Simulation summary

r²SCAN ΔSCF on r²SCAN+rVV10 geometries gives a surface Zr atom (bonded to 6 O, and to F of the adsorbate; 1.3 Å below the adsorbate-free surface's top heavy atom) beside reacted HF (split into F (on Zr) and H (on O)) on bare monoclinic ZrO2(-111) (coverage 0.75 per nm²) (remark: its lab check passed, but had no case like this; its calibration, in a metal, may not carry over; other products may be lower; less sure for a transition metal in a compound) a Zr 3d5/2 core-electron binding energy (CEBE) from the adsorbate-free substrate's vacuum level on a scale anchored to one measured line of 186.87 eV.
PBEsol ΔSCF on r²SCAN+rVV10 geometries gives a Zr atom (bonded to 4 Cl, and to 3 O of the surface) of intact adsorbed ZrCl4 on hydroxylated α-Al<sub>2</sub>O<sub>3</sub>(0001) (15.3 bridging OH/nm²) (areal coverage of 0.73 per square nanometer) (remark: its lab check passed, but had no case like this; its calibration, in a metal, may not carry over; less sure for a transition metal in a compound) a Zr 3d5/2 core-electron binding energy (CEBE) from the adsorbate-free substrate's vacuum level on a scale anchored to one measured line of 186.06 eV.